[r2SCAN] Ca2CrNi3P4 (space group P-4m2): plasma frequency = 3.08 eV, rms Fermi velocity = 3.86 ×10⁵ m/s, resistivity times mean free path = 24.6 ×10⁻¹⁶ Ω m², lowest plasma frequency = 1.91 eV, highest plasma frequency = 3.53 eV, resistivity times mean free path along best axis = 19.6 ×10⁻¹⁶ Ω m²